Calculated properties

According to r²SCAN, H at an interstitial site in amorphous In-Ga-Zn oxide (In:Ga:Zn = 2:1:3 at. ratio) (q = -1, H–Zn = 1.60 and 1.65 Å, nearest O at 2.34 Å from H) (remark: a learned potential made the glass; this method's wavenumbers just missed their lab check) has a wavenumber of the stiffest harmonic H mode of 1820 cm^-1 and a H Bader charge of -0.41 e.
At the r²SCAN level, substitutional hydrogen on an oxygen site, H_O, in amorphous indium gallium zinc oxide (In:Ga:Zn = 4:2:3) (charge: -1, H–In bonds: 1.91 Å, 2.23 Å, 2.27 Å, H to nearest O: 2.57 Å) (remark: a learned potential made the glass; this method's wavenumbers just missed their lab check) shows a wavenumber of the stiffest harmonic H mode of 1214 cm^-1 and a H Bader charge of -0.50 e.
At the r²SCAN level, interstitial H in amorphous In-Zn-O with an In/Zn atomic ratio of 1/3 (q = -1, H–Zn = 1.72 and 1.83 Å, nearest O at 2.46 Å from H) (remark: a learned potential made the glass; this method's wavenumbers just missed their lab check) shows a wavenumber of the stiffest harmonic H mode of 1265 cm^-1 and a H Bader charge of -0.44 e.
At the r²SCAN level, an O vacancy holding one H in amorphous In-Ga-Sn-Zn oxide (In:Ga:Sn:Zn = 2:1:1:2) (charge -1, H coordinated by Zn at 1.88 Å and Sn at 1.88 Å, nearest-neighbour O of H at 2.76 Å) (remark: a learned potential made the glass; this method's wavenumbers just missed their lab check) shows a wavenumber of the stiffest harmonic H mode of 1354 cm^-1 and a H Bader charge of -0.49 e.
At the r²SCAN level, an O vacancy holding one H in amorphous In-Ga-Zn oxide (In:Ga:Zn = 1:1:4) (charge -1, with H bonded to Zn at 1.62 Å, Zn at 1.80 Å, Zn at 2.23 Å, and 2.46 Å from the nearest O) (remark: a learned potential made the glass; this method's wavenumbers just missed their lab check) shows a wavenumber of the stiffest harmonic H mode of 1608 cm^-1 and a H Bader charge of -0.45 e.
According to r²SCAN, H at an interstitial site in amorphous In-Ga-Zn oxide (In:Ga:Zn = 1:3:2 at. ratio) (charge -1, H coordinated by Ga at 1.75 Å and Zn at 1.81 Å, nearest-neighbour O of H at 2.45 Å) (remark: a learned potential made the glass; this method's wavenumbers just missed their lab check) has a wavenumber of the stiffest harmonic H mode of 1292 cm^-1 and a H Bader charge of -0.49 e.
According to r²SCAN, amorphous InGaZnO4 containing an H_i defect (q = -1, H–Zn = 1.72 and 1.82 Å, nearest O at 2.49 Å from H) (remark: a learned potential made the glass; this method's wavenumbers just missed their lab check) has a wavenumber of the stiffest harmonic H mode of 1237 cm^-1 and a H Bader charge of -0.45 e.
According to r²SCAN, substitutional hydrogen on an oxygen site, H_O, in amorphous indium gallium zinc oxide (In:Ga:Zn = 1:4:1) (H sitting 1.58 Å from the Ga it is bonded to, first O neighbour of H at 2.69 Å, defect in the +1 charge state) (remark: a learned potential made the glass; this method's wavenumbers just missed their lab check) has a wavenumber of the stiffest harmonic H mode of 1814 cm^-1 and a H Bader charge of -0.43 e.
According to r²SCAN, an H at an O vacancy site in amorphous Ga Zn oxide with Ga and Zn in the atomic ratio 5:1 (H sitting 1.61 Å from the Ga it is bonded to, first O neighbour of H at 2.50 Å, defect in the -1 charge state) (remark: a learned potential made the glass; this method's wavenumbers just missed their lab check) has a wavenumber of the stiffest harmonic H mode of 1701 cm^-1 and a H Bader charge of -0.46 e.
According to r²SCAN, substitutional hydrogen on an oxygen site, H_O, in amorphous indium gallium zinc oxide (In:Ga:Zn = 2:1:2) (charge -1, H coordinated by Ga at 1.52 Å and In at 2.15 Å, nearest-neighbour O of H at 2.23 Å) (remark: a learned potential made the glass; this method's wavenumbers just missed their lab check) has a wavenumber of the stiffest harmonic H mode of 2129 cm^-1 and a H Bader charge of -0.39 e.
At the r²SCAN level, interstitial H in amorphous In-Zn oxide (In:Zn = 1:1) (charge -1, with H bonded to Zn at 1.67 Å, In at 1.84 Å, and 2.73 Å from the nearest O) (remark: a learned potential made the glass; this method's wavenumbers just missed their lab check) shows a wavenumber of the stiffest harmonic H mode of 1746 cm^-1 and a H Bader charge of -0.44 e.
At the r²SCAN level, an O vacancy holding one H in amorphous Ga2O3 (charge +1, with H bonded to Ga at 1.67 Å, Ga at 1.72 Å, and 2.45 Å from the nearest O) (remark: a learned potential made the glass; this method's wavenumbers just missed their lab check) shows a wavenumber of the stiffest harmonic H mode of 1764 cm^-1 and a H Bader charge of -0.48 e.
At the r²SCAN level, an H at an O vacancy site in amorphous Ga Zn oxide with Ga and Zn in the atomic ratio 1:5 (charge +1, H coordinated by Ga at 1.59 Å and Zn at 1.74 Å, nearest-neighbour O of H at 2.75 Å) (remark: a learned potential made the glass; this method's wavenumbers just missed their lab check) shows a wavenumber of the stiffest harmonic H mode of 1920 cm^-1 and a H Bader charge of -0.42 e.
According to r²SCAN, substitutional hydrogen on an oxygen site, H_O, in amorphous indium gallium zinc oxide (In:Ga:Zn = 5:1:3) (charge -1, H coordinated by In at 1.79 Å and Zn at 1.84 Å, nearest-neighbour O of H at 2.46 Å) (remark: a learned potential made the glass; this method's wavenumbers just missed their lab check) has a wavenumber of the stiffest harmonic H mode of 1571 cm^-1 and a H Bader charge of -0.40 e.
At the r²SCAN level, substitutional hydrogen on an oxygen site, H_O, in amorphous indium gallium zinc oxide (In:Ga:Zn = 10:1:1) (q = -1, H–In = 1.89 and 2.13 Å, nearest O at 2.48 Å from H) (remark: a learned potential made the glass; this method's wavenumbers just missed their lab check) shows a wavenumber of the stiffest harmonic H mode of 1252 cm^-1 and a H Bader charge of -0.48 e.
According to r²SCAN, interstitial H in amorphous Ga-Zn-O with an Ga/Zn atomic ratio of 2/1 (H sitting 1.59 Å from the Ga it is bonded to, first O neighbour of H at 2.40 Å, defect in the -1 charge state) (remark: a learned potential made the glass; this method's wavenumbers just missed their lab check) has a wavenumber of the stiffest harmonic H mode of 1816 cm^-1 and a H Bader charge of -0.44 e.